Simulation summary

SCAN+rVV10 run on SrPdP (P-6m2), neutral H interstitial, 24-atom cell, from the pure elements (remark: doubtful: it includes the strain energy of another functional's geometry) finished: formation enthalpy = 0.11 eV